Calculated properties

r2SCAN+rVV10 predicts that C4H10DyN3O12 [No. 2] has a bulk over shear modulus of 2.45, a longitudinal sound speed of 3.80 km/s, a transverse sound speed of 1.95 km/s, a mean sound speed of 2.19 km/s, a Debye temperature of 309 K and a minimum lattice thermal conductivity of 0.96 W/(m K).

DFT-r2SCAN gives tetragonal Ti$_4$MoRh$_3$ [I4/mmm] a resistivity times mean free path along worst axis of 22.0 ×10⁻¹⁶ Ω m².

DFT-r2SCAN gives Y2Pd2Al3 [C2/m] an interband ε2 (0.5 eV) of 93, an interband ε2 (0.75 eV) of 49, an interband ε2 (1 eV) of 38, an interband ε2 (1.25 eV) of 28, an interband ε2 (1.5 eV) of 20 and an interband ε2 (2 eV) of 15.

DFT-r2SCAN predicts that orthorhombic CoPtGe$_2$ [Pmc2$_1$] has an energy of formation of -0.3 eV per atom.

r2SCAN+rVV10 gives triclinic C$_{17}$H$_{14}$O$_6$S [P-1] an electrons per atom (filled shells, C 2p) of 2.8, a band centre from the valence band top (filled shells, C 2p) of -4.87 eV, an electrons per atom (filled shells, H 1s) of 0.7, a band centre from the valence band top (filled shells, H 1s) of -5.43 eV, an electrons per atom (filled shells, O 2p) of 4.5 and a band centre from the valence band top (filled shells, O 2p) of -4.15 eV.

DFT-r2SCAN predicts that NiGaGe [F-43m] has a unscreened plasma energy of free electrons of 7.38 eV, a lowest plasmon of 16.73 eV, a sunlight absorbed by an opaque piece of 35 %, a daylight through a 10 nm film of 26 % and a mean interband ε2 from 800 to 2500 nm of 14.

r2SCAN+rVV10 gives orthorhombic Ba$_3$SnP$_4$ [Pnma] an energy of formation of -1.0 eV per atom.

r2SCAN+rVV10 shifted to the HSE06 gap predicts that orthorhombic K$_2$CdBr$_3$Cl [Immm] has an onset of direct absorption at 1 per μm of 4.14 eV, a calculated onset above band gap of 0.33 eV, an onset of direct absorption at 10 per μm of 4.95 eV, a direct absorption at 589 nm of 0.00 per μm and an efficiency of an ideal solar cell 0.5 μm thick by direct absorption of 0.0 %.

DFT-r2SCAN gives orthorhombic La$_6$ZnIn$_5$ [Cmmm] a width of hyperbolic range of 0.00 eV and a mean interband ε2 from 800 to 2500 nm of 35.

DFT-r2SCAN gives trigonal FrPdAtO$_6$ [P312] a mean Bader charge (Fr) of 0.95 e, a mean Bader charge (Pd) of 1.55 e, a mean Bader charge (At) of 3.16 e and a mean Bader charge (O) of -0.94 e.

DFT-r2SCAN gives cubic MgTiCoNi [F-43m] a net moment of 0.0 μB per atom.

DFT-r2SCAN predicts that hexagonal Ti$_2$AlB$_6$ [P6/mmm] (remark: metallic, and in good metals electrons carry most of the heat) has a bulk over shear modulus of 1.09, a longitudinal sound speed of 11.5 km/s, a transverse sound speed of 7.38 km/s, a mean sound speed of 8.11 km/s, a Debye temperature of 1186 K and a minimum lattice thermal conductivity of 3.5 W/(m K).

DFT-r2SCAN predicts that monoclinic Ni$_4$ZnGa [C2/m] has an energy of formation of -0.2 eV per atom.

DFT-r2SCAN predicts that La2MgRh4Ga3 [P-4m2] has an energy of formation of -0.8 eV per atom.

DFT-r2SCAN predicts that triclinic Au$_4$Ge$_2$Bi$_3$ [P-1] has a reflectance (450 nm) of 71 %, a reflectance (550 nm) of 71 %, a reflectance (633 nm) of 72 % and a reflectance (650 nm) of 72 %.

DFT-r2SCAN predicts that triclinic SrHf$_{15}$O$_{31}$ [P1] has a bulk modulus of 199 GPa.

DFT-r2SCAN gives orthorhombic FrGdMnSe$_3$ [Cmcm] a Curie Weiss temperature of -149 K.

r2SCAN+U gives KBa4U3O12 [Im-3m] an energy above hull of 28 meV/atom and a density of 7.04 g/cm³.

DFT-r2SCAN gives Sc6HfZr5 [C2/m] a nearest neighbours (Sc–Sc) of 3.18 Å, a nearest neighbours (Hf–Zr) of 3.19 Å and a nearest neighbours (Zr–Zr) of 3.19 Å.

DFT-r2SCAN predicts that rhombohedral Co$_2$Pd$_3$ [R-3m] has an interband ε2 (3 eV) of 12 and an interband ε2 (5 eV) of 4.8.

DFT-r2SCAN predicts that tetragonal HfCoNi$_2$ [P4/mmm] has a states at the Fermi level of 0.52 per eV per atom.

r2SCAN+U gives rhombohedral Ba$_2$UVO$_6$ [R-3m] a mean Bader basin volume (Ba) of 22.3 Å³, a mean Bader basin volume (U) of 14.6 Å³, a mean Bader basin volume (V) of 7.9 Å³ and a mean Bader basin volume (O) of 13.2 Å³.

DFT-r2SCAN predicts that Y2Ir4CuP3 [P-4m2] has a bulk modulus of 202 GPa.

DFT-r2SCAN predicts that tetragonal LaPtGa$_3$ [I-4m2] has a states at the Fermi level of 0.40 per eV per atom.

r2SCAN+U predicts that rhombohedral CrMoO$_3$ [R-3] has a mean Bader charge (Cr) of 1.86 e, a mean Bader charge (Mo) of 1.94 e and a mean Bader charge (O) of -1.27 e.

r2SCAN+U shifted to the HSE06 gap gives orthorhombic CaFe$_3$O$_5$ [Cmcm] a refractive index at long wavelengths of 2.31, an electronic permittivity of 5.32, a refractive index at 589 nm of 2.55, a birefringence at long wavelengths of 0.070, a birefringence at 589 nm of 0.336 and an onset of direct absorption at 1 per μm of 1.93 eV.

DFT-r2SCAN predicts that Ca2NiRh4As3 [P-4m2] has a mean Bader basin volume (Ca) of 13.0 Å³, a mean Bader basin volume (Ni) of 13.5 Å³, a mean Bader basin volume (Rh) of 19.3 Å³ and a mean Bader basin volume (As) of 18.5 Å³.

DFT-r2SCAN gives tetragonal RbSi [I4$_1$/acd] a field gradient Vzz (Si) of -1.13 ×10²¹ V/m² and a field gradient's asymmetry (Si) of 0.72.

DFT-r2SCAN predicts that LaGaSnGe [Pmmm] has a mean Bader basin volume (La) of 21.8 Å³, a mean Bader basin volume (Ga) of 21.8 Å³, a mean Bader basin volume (Sn) of 26.9 Å³ and a mean Bader basin volume (Ge) of 24.8 Å³.

r2SCAN+rVV10 shifted to the HSE06 gap predicts that monoclinic NaTl$_3$Pu$_2$Se$_6$ [C2/m] has a calculated onset above band gap of 0.14 eV, an onset of direct absorption at 10 per μm of 1.40 eV, a direct absorption at 589 nm of 21 per μm and an efficiency of an ideal solar cell 0.5 μm thick by direct absorption of 24.5 %.

DFT-r2SCAN gives tetragonal Ca$_2$Mg [P4/mmm] a width of hyperbolic range of 0.00 eV and a mean interband ε2 from 800 to 2500 nm of 19.

DFT-r2SCAN predicts that hexagonal KNa$_3$Al$_4$Si$_4$O$_{16}$ [P6$_3$] has an electrons per atom (filled shells, O 2p) of 5.2 and a band centre from the valence band top (filled shells, O 2p) of -2.21 eV.